Simulation summary

Within HSE06 on r2SCAN+rVV10 geometries, an unsupported 2-cation-layer (010) slab cleaved from ferroelectric o-Hf0.5Zr0.5O2 (Pca21) (2 H2O adsorbed for every 27 Å² of each face, alternately stacked Hf and Zr planes, polar direction parallel to c) (remark: not checked against measurements; the bare film is only metastable; sensitive to the arrangement of H) is found to have a change in ionisation energy from the bare film (from the bulk band edge, mean of both faces) of -0.24 eV.